BaCuPdSn2 (I-4m2, #119) by r2SCAN -> real part of the dielectric function at 633 nm -1.2, ε2 at 633 nm 11
Se2V (C2/m, #12) by r2SCAN+rVV10 -> real part of the dielectric function at 633 nm 4.2, ε2 at 633 nm 12
AlLa2Ni2 (C2/c, #15) by r2SCAN -> real part of the dielectric function at 633 nm -2.1, ε2 at 633 nm 22
Cu2Pd5Zn2 (Cm, #8) by r2SCAN -> real part of the dielectric function at 633 nm -9.3, ε2 at 633 nm 18
La3Mg2Ga9 (Immm) by r2SCAN -> real part of the dielectric function at 633 nm -0.92, ε2 at 633 nm 28
Al4Ca2Cu3Pt (P-4m2, #115) by r2SCAN -> real part of the dielectric function at 633 nm -13, ε2 at 633 nm 13
CrMn3Ta4 (P4/mmm, #123) by r2SCAN -> real part of the dielectric function at 633 nm 16, ε2 at 633 nm 30
MoVW2 (P4/mmm, #123) by r2SCAN -> real part of the dielectric function at 633 nm -2.0, ε2 at 633 nm 25
Mo2N (Pbcn, #60) by r2SCAN -> real part of the dielectric function at 633 nm -1.0, ε2 at 633 nm 28
Ag3GaZn (C2/m, #12) by r2SCAN -> real part of the dielectric function at 633 nm -16, ε2 at 633 nm 23
Ga12Ho4Pd (Im-3m, #229) by r2SCAN -> real part of the dielectric function at 633 nm -4.9, ε2 at 633 nm 28
AlB4Nb3 (Pmmm, #47) by r2SCAN -> real part of the dielectric function at 633 nm 5.5, ε2 at 633 nm 22
MgPt8Sr3 (R3m, #160) by r2SCAN -> real part of the dielectric function at 633 nm -6.8, ε2 at 633 nm 19
Mg2Pt3Si2 (R3m, #160) by r2SCAN -> real part of the dielectric function at 633 nm -6.5, ε2 at 633 nm 15
MgSnTm (I4/mmm, #139) by r2SCAN -> real part of the dielectric function at 633 nm 7.1, ε2 at 633 nm 15
Cl4Cs2Hg2Sn (I4/mmm, #139) by r2SCAN+rVV10 -> real part of the dielectric function at 633 nm 2.4, ε2 at 633 nm 0.06